Calculated properties

tetragonal FeCo$_{2}$Ni [P4mm] by PBEsol -> lattice constant a 2.459 Å, cell length c 7.006 Å, mass density 9.111 g cm⁻³, mean NN distance 2.439 Å, minimum nearest-neighbour distance 2.419 Å
orthorhombic Ni$_{4}$Cu$_{2}$Ag [Amm2] by r²SCAN -> atomic volume 11.7 A^3/atom
In2Ga5As2Sb5 [Imm2], neutral Ga vacancy (site 2 of 3), 28-atom cell by PBEsol -> calculated HOMO-LUMO energy gap ΔE$_{HL}$ 0.000 eV
tetragonal CoPd$_{4}$Al$_{5}$ [P4/mmm] by r²SCAN -> minimum optical phonon frequency ω$_{min}$ at the Γ point (imaginary modes negative) 68.10 cm⁻¹
monoclinic RhCo$_{3}$Ni$_{2}$Al$_{6}$ [C2/m], (001) facet, 12.2 Å film by HSEsol (remark: doubtful: it includes the strain energy of another functional's geometry) -> surface energy σ 2.24 J/m²
tetragonal Rb$_{2}$VF$_{2}$Br$_{4}$ [I4/mmm] by PBEsol -> formation enthalpy -1.92 eV atom⁻¹
cubic V$_{15}$Ru [Pm$\bar{3}$m], neutral vanadium vacancy defect (site 2 of 4), 32-atom cell by HSE06 -> average DOS within approximately ±0.4 eV of the Fermi level 1.033 states/eV per atom
Ti2RuRh [Fm-3m] by HSE06 -> average DOS within approximately ±0.2 eV of the Fermi level 0.687 states/eV per atom, average Fermi velocity 3.976 10⁵ m/s